tetragonal SrCe2Se2F4 (I4/mmm)
functional: r2SCAN shifted to the HSE06 gap
refractive index at long wavelengths: 2.13
electronic permittivity: 4.55
refractive index at 589 nm: 2.31
birefringence at long wavelengths: 0.181
birefringence at 589 nm: 0.430
onset of direct absorption at 1 per μm: 2.17 eV

Rb2PaOCl5 (I4mm)
functional: r2SCAN+rVV10 shifted to the HSE06 gap
refractive index at long wavelengths: 1.69
electronic permittivity: 2.87
refractive index at 589 nm: 1.72
birefringence at long wavelengths: 0.016
birefringence at 589 nm: 0.014
Abbe number: 41

monoclinic BaAgNbSe4 (P2_1/m)
functional: r2SCAN+rVV10 shifted to the HSE06 gap
refractive index at long wavelengths: 2.70
electronic permittivity: 7.27
refractive index at 589 nm: 3.18
birefringence at long wavelengths: 0.162
birefringence at 589 nm: 0.317
onset of direct absorption at 1 per μm: 2.19 eV

triclinic Cu10MgO2(PO4)6 (P-1)
functional: r2SCAN shifted to the HSE06 gap
refractive index at long wavelengths: 1.81
electronic permittivity: 3.29
refractive index at 589 nm: 1.86
birefringence at long wavelengths: 0.130
birefringence at 589 nm: 0.147
Abbe number: 21

orthorhombic Cs2CdI3Cl (Immm)
functional: r2SCAN+rVV10 shifted to the HSE06 gap
refractive index at long wavelengths: 1.89
electronic permittivity: 3.58
refractive index at 589 nm: 1.96
birefringence at long wavelengths: 0.081
birefringence at 589 nm: 0.107
Abbe number: 16

tetragonal LiGdUF8 (I-4)
functional: r2SCAN+U shifted to the HSE06 gap
refractive index at long wavelengths: 1.54
electronic permittivity: 2.38
refractive index at 589 nm: 1.55
birefringence at long wavelengths: 0.033
birefringence at 589 nm: 0.035
Abbe number: 71

trigonal NaPmMgBr6 (P-31c)
functional: r2SCAN+rVV10 shifted to the HSE06 gap
refractive index at long wavelengths: 1.83
electronic permittivity: 3.34
refractive index at 589 nm: 1.87
birefringence at long wavelengths: 0.029
birefringence at 589 nm: 0.033
Abbe number: 30

KPbHF6 (P1)
functional: r2SCAN shifted to the HSE06 gap
refractive index at long wavelengths: 1.48
electronic permittivity: 2.20
refractive index at 589 nm: 1.50
birefringence at long wavelengths: 0.074
birefringence at 589 nm: 0.078
Abbe number: 44

trigonal AcSiBO5 (P3_121)
functional: r2SCAN shifted to the HSE06 gap
refractive index at long wavelengths: 1.74
electronic permittivity: 3.02
refractive index at 589 nm: 1.75
birefringence at long wavelengths: 0.015
birefringence at 589 nm: 0.015
Abbe number: 76

trigonal Ba3U2VO9 (P-3m1)
functional: r2SCAN+U shifted to the HSE06 gap
refractive index at long wavelengths: 2.27
electronic permittivity: 5.16
refractive index at 589 nm: 2.73
birefringence at long wavelengths: 0.037
birefringence at 589 nm: 0.335
onset of direct absorption at 1 per μm: 1.88 eV

Cs2RbScBi2 (Ibam)
functional: r2SCAN+rVV10 shifted to the HSE06 gap
refractive index at long wavelengths: 2.65
electronic permittivity: 7.02
refractive index at 589 nm: 3.54
birefringence at long wavelengths: 0.213
birefringence at 589 nm: 0.543
onset of direct absorption at 1 per μm: 1.39 eV

trigonal Ac3Cu2GaO9 (P-3m1)
functional: r2SCAN shifted to the HSE06 gap
refractive index at long wavelengths: 2.85
electronic permittivity: 8.11
refractive index at 589 nm: 3.88
birefringence at long wavelengths: 0.003
birefringence at 589 nm: 0.166
onset of direct absorption at 1 per μm: 1.70 eV